Calculated properties

monoclinic sodium chromium titanium sulfide NaCrTiS₄ (Cm, no. 8) by hybrid DFT (HSE06) → lattice constant a 13.91 Å, lattice constant b 3.492 Å, lattice constant c 5.934 Å, density 2.912 g/cm³, mean distance to the nearest neighbour 2.451 Å, β of the conventional cell 96.44 °
monoclinic ordered Rb₀.₅K₀.₅S₃ (C2/m, no. 12) by DFT (r2SCAN) → density 2.306 g/cm³, mean distance to the nearest neighbour 2.283 Å, lattice constant a 8.978 Å, lattice constant b 6.216 Å, lattice constant c 8.210 Å, β of the conventional cell 95.09 °
tetragonal ZrNb₃C₂N₂ (P4/mmm, no. 123) by DFT (r2SCAN) → density 7.710 g/cm³, mean distance to the nearest neighbour 2.240 Å, lattice constant a 4.504 Å, lattice constant c 4.479 Å, mean distance from the Zr site to its 6 nearest neighbours 2.248 Å
tetragonal In₆As₅Sb (P4̄m2, no. 115) by DFT-PBEsol (remark: doubtful) → lattice thermal conductivity along the c axis at 300 K 9.766 W/(m K)
NbHfS4 (P-6m2) by r2SCAN+D3(BJ) → density 5.302 g/cm³, mean distance to the nearest neighbour 2.514 Å, lattice constant a 3.429 Å, lattice constant c 12.30 Å, mean distance from the Nb site to its 6 nearest neighbours 2.498 Å
trigonal LiScSSe (P3m1, no. 156) by DFT-PBEsol → formation energy -1.68 eV/atom
tetragonal scandium titanium platinum nitride ScTi₂PtN (I4/mcm, no. 140) by DFT (r2SCAN) → volume 14.4 Å³/atom
monoclinic SrBiBS₄ (C2/m, no. 12) by DFT-PBEsol (remark: without LO-TO splitting) → highest zone-center phonon 893 cm-1
LaNi2PN (Cmcm) by DFT-PBEsol → volume 13.4 Å³/atom
tetragonal ordered Ga₀.₅Al₁.₅NSb (P4̄m2, no. 115) by DFT-PBEsol (remark: doubtful: the pseudopotential, basis or grid may have caused an error) → lowest optical phonon at the zone centre (negative if imaginary) -164.3 cm⁻¹
orthorhombic ordered Mg₀.₂Zn₀.₈Se₀.₂Te₀.₈ (Imm2, no. 44) by DFT-PBEsol (remark: doubtful) → mean electronic relative permittivity 8.035, mean lattice thermal conductivity at 300 K 7.645 W/(m K), mean lattice thermal conductivity at 300 K with a single isotope of each element 7.863 W/(m K), long-wavelength refractive index (mean over directions) 2.835
rhombohedral Bi₂SbS (R3̄m, no. 166) by hybrid DFT (HSE06) → formation energy 0.02 eV/atom